First-principles data

Q: What does r²SCAN give for Tl$_2$Cd$_2$TeO$_6$ [C2/m]?
A: The conduction-band effective mass normal to the (001) plane is 0.22 m_e, the electron mass parallel to the b-axis is 0.30 m_e and the effective electron mass in the a direction is 0.32 m_e.

Q: What does r2SCAN+rVV10 give for C32H28Br2N8O2 [P-1]?
A: The effective mass m$_n$* for electrons 4° away from [101] is 2.8 m_e and the effective mass m$_n$* for electrons 24° away from [10$\bar{1}$] is 4.5 m_e.

Q: What does r²SCAN give for Rb2Cu3PdF12 [R-3m]?
A: The m$_e$* in the ab plane is 8.0 m_e and the c-axis electron effective mass is 8.8 m_e.

Q: What does r2SCAN+rVV10 give for AsTeSe$_2$ [P1]?
A: The m$_e$* at 11° from b is 0.39 m_e, the effective mass m$_n$* for electrons 19° away from [11$\bar{1}$] is 1.4 m_e and the effective mass m$_n$* for electrons 26° away from [101] is 3.5 m_e.

Q: What does r2SCAN+rVV10 give for Cs$_2$ZnSe$_2$ [Ibam]?
A: The c-axis electron effective mass is 0.24 m_e, the effective electron mass in the a direction is 0.28 m_e and the electron mass parallel to the b-axis is 0.28 m_e.

Q: What does r2SCAN+rVV10 give for Tl$_4$Bi$_2$S$_5$ [Pnma]?
A: The c-axis electron effective mass is 0.20 m_e, the effective electron mass in the a direction is 0.28 m_e and the electron mass parallel to the b-axis is 0.44 m_e.

Task: estimate the r2SCAN+rVV10 result for C9H10ClNO2 [P-1].
Answer: electron effective mass along a direction 24° from [100] 7.8 m_e, effective mass m$_n$* for electrons 17° away from [10$\bar{1}$] 8.9 m_e and effective electron mass at 10° to the b* axis 46 m_e

Task: estimate the r²SCAN result for Cu$_2$AlBS$_4$ [I$\bar{4}$].
Answer: m$_e$* in the ab plane 0.40 m_e and c-axis electron effective mass 0.77 m_e